DFT results

| formula | symmetry | system | functional | remark | substitution energy [eV] |
|---|---|---|---|---|---|
| PtSe2 (platinum diselenide) | - | substitutional Ga on the Pt site in a sheet, 1 in 12 | DFT (LDA) | doubtful: it includes the strain energy of another functional's geometry | -0.04 |
| W2NiB2 | Immm | S substituting for B, 1 in 14 | SOGGA11 | doubtful: it includes the strain energy of another functional's geometry | 2.89 |
| Heusler TaCo2Al | - | substitutional Zn on the Co site, 1 in 16 | MS-PBEl | doubtful: it includes the strain energy of another functional's geometry | 1.61 |
| RbZnInAs2 | C2/m | Cu substituting for Zn, 1 in 6 | DFT-PBEsol | doubtful | 0.59 |